Calculated properties

| Crystal | Space group | Theory | Remark | Formation energy [eV per atom] | observed |
|---|---|---|---|---|---|
| ScZr5Ru4 | P4/mmm | SG4 | doubtful: it includes the strain energy of another functional's geometry | -0.46 | - |
| TaCo8 | I4/mmm | PET-OMat-S (machine-learned potential) | - | -0.02 | - |
| AlHfNbO6 | P4_2nm | r2SCAN | - | -3.27 | - |
| CaSiO3 | Cmcm | r2SCAN | - | -2.98 | CaSiO3 (phase not stated): formation enthalpy -378.6 kcal/mol, or -3.284 eV/atom (298 K) |